We ran HSE06 hybrid DFT on Pb substituting for Al (site 3 of 3) in TiAl2 (Cmmm) (1 in 24) (remark: doubtful: it includes the strain energy of another functional's geometry) and found that its substitution energy is 1.60 eV.

We ran PBEsol+DMFT on Ru5Co (P-3m1, no. 164) and found that its largest lasting moment of a d shell in the paramagnet is 0.588 μB and its largest instantaneous moment of a d shell is 1.623 μB.

We ran MACE-MPA-0 (machine-learned potential) on Ni3PdCu (Cmcm, no. 63) and found that its transverse speed of sound in a polycrystal is 2.812 km/s and its elastic Debye temperature is 407.9 K.

When Ir_Ru in Ca2RuNiGe2 (P-4m2, no. 115) (1 in 4) is calculated with MACE-MPA-0 (machine-learned potential), the substitution energy is -0.31 eV.

When the (100) surface of RhPd5 (Cmmm) (7.7 Å film) is calculated with PET-OMat-S (machine-learned potential), the surface energy is 1.60 J/m².

When SrZn2AlSi(100) (I4mm, no. 107) (6.4 Å film) is calculated with HSE06 hybrid DFT (remark: doubtful: it includes the strain energy of another functional's geometry), the surface energy is 0.98 J/m².

We ran DFT-LDA on Ni_Cr in YCr2O6 (P-31m, no. 162) (1 in 6) (remark: doubtful: it includes the strain energy of another functional's geometry) and found that its substitution energy is 3.75 eV.

When neutral V_Ta (site 2 of 3) in Ta3Cr5N4 (P4mm, no. 99) (48-atom cell) is calculated with DFT (PBEsol) (remark: doubtful), the density of states within about 0.4 eV of the Fermi level is 0.486 states/eV per atom, the spin polarisation near the Fermi level is 1.27 %, the net spin moment of the cell is 6.198 μB and the largest spin moment on one atom is 1.838 μB.

When the (11-20) surface of WN2 (P6422) (12.6 Å film) is calculated with r2SCAN+D3(BJ), the computed band gap is 0.00 eV.

We ran r2SCAN meta-GGA on a film, in (100) orientation, of TiPdNiAu (about 8 Å thick, with Ag for the outermost Au) and found that its magnetic moment is 0.15 μB per atom.

We ran r2SCAN meta-GGA on neutral V_Pd (9-fold site) in MgZrPd (P31m, no. 157) (27-atom cell) (remark: doubtful: the average over energy may be far from the value at the Fermi level itself, and can even change the other way) and found that its density of states within about 0.4 eV of the Fermi level is 0.815 states/eV per atom.

When Sn2HgSeTe2 (C2) is calculated with OFR2, the density of states within about 0.4 eV of the Fermi level is 0.382 states/eV per atom.